Simulation summary

When SrCaN$_2$H (P$\bar{1}$) is calculated with r2SCAN+SOC (remark: doubtful: it includes the strain energy of another functional's geometry), the energy of mixing from Sr2N2H and Ca2N2H in the C2/c structure is 10.05 meV/atom.